Simulation summary

an O vacancy near the interface of amorphous SiO2 on amorphous InGaZnO4, 5.9 Å into the amorphous SiO2 from interface 2, total charge 0, reaction: Si-Si + H2O → Si-OH + H-Si
functional: HSE
remark: one path at one site in one model; not checked against measurements
energy of the initial state relative to the neutral site alone and H2O in the gas: -0.10 eV
energy of the transition state relative to the neutral site alone and H2O in the gas: 1.86 eV
energy of the final state relative to the neutral site alone and H2O in the gas: 0.04 eV